First-principles data

crystal & case & theory & remark & BDE at 0 K [eV] \\
\hline
gas-phase loss of pyridine from LaCl$_3$(py) & py: pyridine & PBE0-D3(BJ)//ωB97X-D3(BJ) & not checked against measurements & 1.37 \\
gas-phase dissociation AsMe2(SiMe3) → AsMe(SiMe3) + CH3 & - & B2GP-PLYP-D3(BJ)//ωB97X-D3(BJ) & not checked against measurements & 2.62 \\
gas-phase reaction MoF$_5$[N(SiMe3)2] → MoF$_5$ + N(SiMe3)2 & hmds: bis(trimethylsilyl)amido & ωB97M-V//ωB97X-D3(BJ) & not checked against measurements & 2.32 \\
homolysis of the YCl$_2$(py)–Cl bond in gas-phase YCl$_3$(py) & py: pyridine & B2GP-PLYP-D3(BJ)//ωB97X-D3(BJ) & not checked against measurements & 5.29 \\
gas-phase dissociation Sb(tBu)Cl2 → Sb(tBu)Cl + Cl & - & ωB97M-V//ωB97X-D3(BJ) & not checked against measurements & 3.49 \\
the gas-phase dissociation Te(tBu)Cl → TeCl + tBu & - & PBE0-D3(BJ)//ωB97X-D3(BJ) & not checked against measurements & 1.99 \\
gas-phase dissociation InMe2(iPr-amd) → InMe(iPr-amd) + CH3 & iPr-amd: N,N'-diisopropylacetamidinato & ωB97M-V//ωB97X-D3(BJ) & not checked against measurements & 2.85 \\
gas-phase dissociation Pd(MeCp)(allyl) → Pd(MeCp) + allyl & - & ωB97M-V//ωB97X-D3(BJ) & not checked against measurements & 2.82 \\
the gas-phase dissociation MoCl2(NCMe)2 → MoCl(NCMe)2 + Cl & NCMe: acetonitrile & ωB97M-V//ωB97X-D3(BJ) & not checked against measurements; far from the other functionals & 3.25 \\
gas-phase loss of pyridine from MoCl$_5$(py) & py: pyridine & B2GP-PLYP-D3(BJ)//ωB97X-D3(BJ) & not checked against measurements & 1.24 \\
the gas-phase dissociation RuH(iPr-amd)(CO)2 → RuH(CO)2 + iPr-amd & iPr-amd: N,N'-diisopropylacetamidinato & PBE0-D3(BJ)//ωB97X-D3(BJ) & not checked against measurements & 4.18 \\
gas-phase dissociation BMe2(CH2SiMe3) → BMe(CH2SiMe3) + CH3 & - & CCSD(T)//ωB97X-D3(BJ) & not checked against measurements & 4.39 \\
the gas-phase dissociation Mo(CO)3(NH3) → Mo(CO)2(NH3) + CO & - & CCSD(T)//ωB97X-D3(BJ) & not checked against measurements; a ground state's spin is unsure & 2.51 \\
gas-phase dissociation TiPh(OMe)3 → Ti(OMe)3 + Ph & - & ωB97M-V//ωB97X-D3(BJ) & not checked against measurements & 2.77 \\
gas-phase dissociation Te(NEt2)(OH) → Te(NEt2) + OH & - & CCSD(T)//ωB97X-D3(BJ) & not checked against measurements & 2.77 \\
gas-phase dissociation SbMe2Ph → SbMe2 + Ph & - & ωB97M-V//ωB97X-D3(BJ) & not checked against measurements & 2.96 \\
the gas-phase dissociation Co(NH2)(iPr-amd) → Co(iPr-amd) + NH2 & iPr-amd: N,N'-diisopropylacetamidinato & ωB97M-V//ωB97X-D3(BJ) & not checked against measurements & 3.65 \\
the gas-phase dissociation P(NH2)(OtBu)2 → P(NH2)(OtBu) + OtBu & - & B2GP-PLYP-D3(BJ)//ωB97X-D3(BJ) & not checked against measurements & 3.87 \\
the gas-phase dissociation FeCpMe(CO)2 → FeCpMe(CO) + CO & - & B2GP-PLYP-D3(BJ)//ωB97X-D3(BJ) & not checked against measurements & 2.14 \\
gas-phase dissociation Y(OMe)3 → Y(OMe)2 + OCH3 & - & CCSD(T)//ωB97X-D3(BJ) & not checked against measurements & 4.80 \\
gas-phase dissociation TaCl3(OiPr)2 → TaCl2(OiPr)2 + Cl & - & r²SCAN-D4//ωB97X-D3(BJ) & not checked against measurements & 4.32 \\
gas-phase dissociation ScCl3(NHMe2) → ScCl2(NHMe2) + Cl & - & CCSD(T)//ωB97X-D3(BJ) & not checked against measurements & 5.56 \\
gas-phase dissociation Ti(NMe2)3(O2CH) → Ti(NMe2)3 + O2CH & - & PBE0-D3(BJ)//ωB97X-D3(BJ) & not checked against measurements & 4.79 \\
gas-phase dissociation LaCp2(SH) → LaCp(SH) + Cp & - & ωB97M-V//ωB97X-D3(BJ) & not checked against measurements & 4.57 \\
SnCl$_3$(NCO) → SnCl$_3$ + NCO (gas phase) & - & CCSD(T)//ωB97X-D3(BJ) & not checked against measurements & 3.60 \\